Calculated properties

tetragonal CuCdBaAs2 in I-4m2
functional: PBEsol
elastic constant C33: 67.85 GPa
elastic constant C44: 22.05 GPa
free-carrier plasma energy averaged over all directions: 3.770 eV
ab-plane unscreened plasma frequency: 3.396 eV
Drude plasma energy ħω_p along the c axis: 4.424 eV
orientationally averaged ρλ figure of merit: 20.38 10⁻¹⁶ Ω m²

cadmium telluride (CdTe), [001], [110] shear strain component = +4.5%
functional: HSE06
calculated minimum direct energy gap: 1.380 eV
strain-induced change in total energy: 4.578 meV atom⁻¹
shear stress τ: 0.921 GPa
measured: unstrained CdTe (F-43m): band gap = 1.5 eV (bulk)

rhombohedral CuPd3Ca2 in R-3m, constrained to the Ca2Pd3Ag lattice
functional: PBEsol
electronic DOS in a window of about ±0.2 eV centered on the Fermi energy: 0.446 states/eV per atom
free-carrier plasma energy averaged over all directions: 4.239 eV
ab-plane unscreened plasma frequency: 4.087 eV
Drude plasma energy ħω_p along the c axis: 4.528 eV
orientationally averaged ρλ figure of merit: 15.59 10⁻¹⁶ Ω m²
basal-plane ρλ: 16.31 10⁻¹⁶ Ω m²

trigonal HfAgRbF6 in P312
functional: PBEsol
frequency of the lowest Γ-point optical mode (negative values denote imaginary frequencies): 26.59 1/cm
mean electronic dielectric constant ε_∞: 2.109
directionally averaged long-wavelength refractive index: 1.452
extraordinary minus ordinary refractive index: -0.074